Simulation summary

LAK on r²SCAN geometries predicts that an O atom (bonded to 1 In and 3 Ga; to 1 In and 2 Ga without the defect; 3.15 Å from the defect) at an O vacancy (charge +2; the missing O was bonded to 1 In, 2 Ga and 1 Zn; nearest metals Ga at 2.1 Å, In at 2.2 Å, Ga at 2.3 Å, Zn at 2.4 Å and Ga at 3.6 Å) in a-InGaZnO4 cooled at a rate of 270 × 10¹² K/s (remark: such values missed their lab check; a learned potential made the glass; the sign means little, as η is near 1) has a ¹⁷O quadrupole coupling constant (C_Q) of -2.43 MHz.
HSE06-D3(BJ)//r²SCAN+rVV10 gives the reaction O-H* + Zr(NMe2)4 → O-Zr(NMe2)3* + HNMe2 (first ligand exchange) on hydroxylated wurtzite ZnO(0001) surface with a bridging OH density of 5.6 nm⁻² (surface cell area 1.08 nm²) (remark: r2SCAN+rVV10 missed its lab check on barriers; other bonds change too; the polar slab has an unscreened field) an E_act, measured from the start of the reaction coordinate of 0.18 eV, a transition state energy with respect to the isolated reactants of -2.79 eV, a reverse reaction barrier relative to the adsorbed product state of 0.71 eV and a ΔE‡_overall, largest rise from any state to a subsequent one, desorption step included of 0.32 eV.
r2SCAN gives InGaZnO4 (R3m) containing 3.1×10²¹ cm⁻³ of La_Zn defects (25% of Zn sites) (crystalline, Ga and Zn in distinct layers, ordered neutral dopants, lattice constants fixed at pristine r2SCAN values, SOC neglected) (remark: not checked against measurements) a Fermi level relative to the conduction band minimum in the rigid-band model of the undoped host with the same number of electrons of 1.979 eV and a D(EF) for rigid bands of the pure host at matched electron density of 3.4e+21 per eV per cm³.
r2SCAN gives a Ge_2Si≡Ge• centre near the interface of SiO2 on relaxed Si0.25Ge0.75(001) (0.5 Å into the Si0.25Ge0.75 from interface 2, total charge +1, reaction: Ge-H + H in a bond of the channel → bare Ge + H2) (remark: one path at one site in one model; the reactants have a lower arrangement; the same calculation in HSE06 missed its lab check) an E(initial) − E(neutral DB) − E(H2, gas) − E(hole at Si0.25Ge0.75 VBM) of 0.37 eV.